Computed values

| Compound | System | Theory | Remark | Result |
|---|---|---|---|---|
| gas-phase dissociative electron attachment e⁻ + disilazane → NSi2H6 + H⁻ | - | CCSD(T)//ωB97X-D3(BJ) | not checked against measurements | 0 K thermochemical threshold energy 3.99 eV |
| pseudomorphic Re film on the bare W-terminated WC(0001) surface | - | GGA-PBEsol | the same calculation in r2SCAN+rVV10 missed its lab check on wetting; a layer relaxed to another structure in this method | ΔE per atom for adding monolayer 1 from unstrained bulk metal (< 0 for wetting) 0.48 eV; layer-resolved formation energy per atom, ML 2, relative to unstrained bulk metal -0.25 eV; surface energy change Δγ at 1 ML, with the film metal referenced to its bulk 1.05 J/m2; mean adatom binding energy in the first ML, gas-phase atom reference (positive = bound) 8.31 eV |
| B-precovered Mo(110) (23.2 B per nm²) with adsorbed MoOCl3 | 1.12 nm² cell | rev-vdW-DF2 | - | shortest Mo-B distance (adsorbate Mo, surface B) 2.17 Å; shortest Mo(adsorbate)–Mo(surface) bond length 3.17 Å; shortest Cl-B distance (adsorbate Cl, surface B) 1.90 Å; shortest O-B distance (adsorbate O, surface B) 1.49 Å; longest Mo-Cl bond length in the adsorbate 2.52 Å; intramolecular Mo–O bond length of the adsorbed species 2.09 Å |
| gas-phase reaction SnCl2(CO) → SnCl2 + CO | - | CCSD(T)//PBE0-D3(BJ) | not checked against measurements; a ligand is only loosely held | bond-breaking enthalpy at 298 K 13.2 kJ/mol |
| product complex of the gas-phase ligand exchange SiH3N(CH3)2 + Zn(C2H5)2 → SiH2(CH2CH3)(N(CH3)2) + ZnH(C2H5) | singlet | ωB97X-D3(BJ) | - | entropy change from the isolated reactants at 298 K and 1 bar -197.1 J/(mol K); length of the extra nitrogen-zinc bond connecting the two reaction partners 2.29 Å; Mayer bond order of the additional N–Zn bond between the two reactants 0.19; q_Hirshfeld (first reactant fragment) -0.01 e |
| GaN(0001)-(2×2)-Ga_ad, clean surface | reaction GaCH3(g) → GaCH3* (adsorption of a growth species), 1.05 nm² cell | HSE06-D3(BJ)//r²SCAN+rVV10 | not checked against measurements | adsorption energy E_ads (negative if bound) -2.85 eV |
| adsorbed SiHOC(CF3)(CHC(CF3)(O)) on Cu(111) | - | rev-vdW-DF2 | - | shortest O-Cu distance (adsorbate O, surface Cu) 2.11 Å; shortest C-Cu distance (adsorbate C, surface Cu) 2.08 Å; shortest Si-Cu distance (adsorbate Si, surface Cu) 2.27 Å; longest O-C bond length in the adsorbate 1.42 Å; d_max(C-C) within the adsorbate 1.53 Å; intramolecular O–Si bond length of the adsorbed species 1.66 Å |
| a-InGaZnO (In:Ga:Zn = 4:2:3) | Zn atom (bonded to 4 O; 3.20 Å from the defect) at an O vacancy (charge 0; the missing O was bonded to 1 In and 2 Ga; nearest metals Ga at 1.5 Å, In at 1.7 Å, Ga at 2.9 Å, In at 3.0 Å and Zn at 3.2 Å) | LAK on r²SCAN geometries | such values missed their lab check; a learned potential made the glass | ⁶⁷Zn C_Q 20.4 MHz |
| hydroxylated monoclinic HfO2 (-111) facet with 2.3 terminal OH and 2.3 μ-OH groups per nm² | Si atom (in Cl3Si; bonded to 3 Cl, and to 2 O of the surface) of reacted SiCl4 (split into Cl3Si (on Hf and O) and Cl (on Hf)), coverage 0.76 per nm² | r²SCAN on r²SCAN+rVV10 geometries | other products may be lower | ground-state Bader charge of Si 3.02 e; net Bader charge of the core-ionized silicon atom, core-hole charge included 2.60 e; screening electrons gained by the adsorbate with the core hole (Bader count, which overstates charge transfer) 0.42 |
| hydroxylated monoclinic ZrO2(-111) with 4.5 bridging OH nm⁻² | full inhibitor layer of trimethoxy(propyl)silane (bound by Si(nPr)(OMe)3 + H* → SiC5H13O2* + CH4O), 1.33 nm² cell, 2.3 molecules per nm² | r²SCAN+rVV10 | this method missed its lab check on layers' densities and losses; sensitive to the site | average reaction energy per molecule -1.77 eV; energy change on re-adsorption of the most loosely bound inhibitor molecule -1.85 eV |
| Cr single atom on pristine 1T-phase HfSe2 monolayer, free-standing | - | rev-vdW-DF2 on r²SCAN+rVV10 geometries | not checked against measurements; may not be converged | penetration barrier through the sheet from the landing site 2.35 eV |
| Ru_4 on the α-cristobalite SiO2(101) surface, surface F concentration 4.9 nm⁻² | unreacted with the surface | HSE06+D3(BJ)//r²SCAN+rVV10 | the same calculation in r2SCAN+rVV10 missed its lab check; rests on an intact structure that is metastable against reacting with the surface; the flat form may be barely stable, or a saddle | energy of the heaped or upright form less the flat-lying form -0.11 eV |